Simulation summary

Formula & Space group & Method & Result \\
\hline
Co2RhPt & P4/mmm & DFT-r2SCAN & site moments (Co) 2.22 μB; site moments (Rh) 0.95 μB; site moments (Pt) 0.34 μB \\
monoclinic F$_2$S$_2$Tl$_2$U & #12 & r²SCAN+rVV10 & site moments (U) 1.56 μB \\
orthorhombic NiO$_3$Tl & #62 & r²SCAN+U & site moments (Ni) 1.20 μB \\
rhombohedral IrMn$_3$Zr$_2$ & #166 & DFT-r2SCAN & site moments (Zr) -0.28 μB; site moments (Ir) 0.08 μB \\
hexagonal BrCo$_2$La$_2$ & #187 & DFT-r2SCAN & site moments (La) -0.11 μB \\
monoclinic Cl$_2$CoF$_2$Na$_2$ & #12 & r²SCAN+U & site moments (Co) 2.56 μB; site moments (Cl) 0.06 μB; site moments (F) 0.04 μB \\
orthorhombic CaF$_8$Na$_2$W & #47 & r²SCAN+U & site moments (W) 1.04 μB \\
monoclinic Br$_4$CaEu & #10 & r²SCAN+rVV10 & site moments (Eu) 6.89 μB \\
cubic MnNiSn & #216 & DFT-r2SCAN & site moments (Mn) 3.83 μB; site moments (Ni) 0.08 μB; site moments (Sn) -0.09 μB \\
monoclinic Cr$_3$La$_2$MoO$_{12}$Sr$_2$ & #12 & r²SCAN+U & site moments (Mo) -0.47 μB \\
monoclinic Li$_2$NpPuS$_4$ & #10 & DFT-r2SCAN & site moments (Np) 3.61 μB; site moments (Pu) 4.75 μB \\
tetragonal Co$_8$Nb & #139 & DFT-r2SCAN & site moments (Nb) -0.50 μB \\
hexagonal ScSiTi & #189 & DFT-r2SCAN & site moments (Sc) 0.19 μB; site moments (Ti) 0.48 μB \\
trigonal O$_6$PaPuV & #163 & DFT-r2SCAN & site moments (Pa) 0.06 μB; site moments (Pu) 3.86 μB; site moments (V) 1.31 μB \\
rhombohedral GdO$_{12}$Tc$_3$ & #161 & DFT-r2SCAN & site moments (Gd) 6.85 μB \\
triclinic Cu$_2$NiO$_6$Ta & #1 & r²SCAN+U & site moments (Ni) 1.65 μB \\
trigonal C$_2$Ga$_2$MoV$_3$ & #156 & DFT-r2SCAN & site moments (Mo) 0.05 μB \\
cubic Fe$_4$HfMn & #216 & DFT-r2SCAN & site moments (Hf) -0.56 μB; site moments (Mn) 3.61 μB; site moments (Fe) 2.37 μB \\
monoclinic H$_2$I$_2$Mn & #12 & r²SCAN+U+rVV10 & site moments (Mn) 4.63 μB; site moments (I) 0.06 μB \\
La5Sc4Ag4 & I4/m & DFT-r2SCAN & site moments (Sc) 0.28 μB \\
monoclinic Br$_2$Cl$_4$Na$_2$Pu & #12 & r²SCAN+U & site moments (Pu) 3.90 μB; site moments (Br) -0.04 μB \\
cubic AlCr$_2$W & #225 & DFT-r2SCAN & site moments (W) -0.70 μB; site moments (Cr) 1.87 μB; site moments (Al) -0.03 μB \\
monoclinic As$_2$FeO$_7$ & #5 & r²SCAN+U & site moments (Fe) 3.64 μB \\
triclinic Ac$_4$FeNi$_3$O$_{12}$ & #2 & r²SCAN+U & site moments (Fe) 3.64 μB \\